Q: What does HSE06-D3(BJ)//r2SCAN+rVV10 with a ωB97M-V cluster correction give for the etch step (*O)2SiF2 + HCOOH(g) → (*O)SiF2(OCHO) + *OH (HCOOH breaking the Si-O back bond; once the site has reacted with 1 HF) on α-cristobalite SiO2(101) surface with 4.9 single silanols/nm² (1.63 nm² surface cell) (remark: r2SCAN+rVV10 missed its lab check on barriers; a higher saddle may lie on the way)?
A: The energy barrier from the adsorbed reactants to the transition state is 0.92 eV, the ETS (relative to separated reactants) is 0.28 eV and the ΔE‡_rev is 0.18 eV.